## β-Si$_{3}$N$_{4}$ (P6$_{3}$/m, No. 176), C–P defect pair (C$_{N}$–P$_{Si}$), charge -1, spin 1/2, on the N site with 3 Si at a mean 1.74 Å, about Cs symmetry, nucleus: N with 1 P at 1.73 Å and 2 Si at 1.73 to 1.75 Å, 1.73 Å from the atom with the most spin
PBEsol on HSE06 geometries results
remark: this charge is never the stable one
isotropic hyperfine parameter A$_{iso}$ of ¹⁴N: 10.6 MHz
dipolar hyperfine coupling T of ¹⁴N (A∥ = A$_{iso}$ + 2T): 0.68 MHz
¹⁴N NQCC: -2.64 MHz
net spin within the atom's Voronoi cell: 0.021 electrons